Simulation summary

According to PBEsol, a neutral vacancy on the zirconium sublattice (8-fold site) in Zr₁₀Ga₃Sb₃ (space group No. 189) (supercell of 32 atoms) has a density of states within about 0.4 eV of the Fermi level of 0.684 states/eV per atom.